Simulation summary

With r2SCAN+rVV10, we obtain for Pd_2/O-TiN(111) (full O layer on the next N sites) (lowest-energy structure lying parallel to the surface) (remark: an idealized termination) a minimum Pd–Pd distance within the cluster of 2.70 Å, a closest contact with a surface O atom of 2.14 Å, a net atomic charge summed over the cluster, Bader method of 0.58 e, a total Hirshfeld spin moment of the cluster of 0.0 μB and a cluster/support interaction energy with the isolated cluster kept at its adsorbed geometry (positive for attraction) of 2.57 eV.